{"formula": "near-interface Ge vacancy in GeO2/Ge(001)", "case": "8.4 Å into Ge from interface 2, 4-fold Ge-coordinated site", "xc": "HSE06", "remark": "one site in one model; not converged with the cell's size; this method missed its lab check", "energy of the 0/-1 charge transition level above the valence-band maximum of germanium [eV]": 0.03, "trap depth below the Ge conduction band, 0/-1 transition [eV]": 0.64, "0/-1 trap level above the valence band edge of amorphous GeO2 [eV]": 3.23, "trap depth below the conduction band of amorphous GeO2, 0/-1 transition [eV]": 1.96, "energy of the -1/-2 charge transition level above the valence-band maximum of germanium [eV]": 0.17, "trap depth below the Ge conduction band, -1/-2 transition [eV]": 0.49}
{"formula": "near-interface H interstitial in HfO2/Ge(001)", "case": "0.5 Å into the Ge from interface 2, the lower (001) face of Ge against HfO2, bonded to 1 O at charge +1, bonded to 1 O at charge -1", "xc": "r2SCAN", "remark": "one site in one model; one charge is only metastable; its depth differs with its charge; the same calculation in HSE06 missed its lab check", "energy of the +1/0 charge transition level above the valence-band maximum of germanium [eV]": 2.81}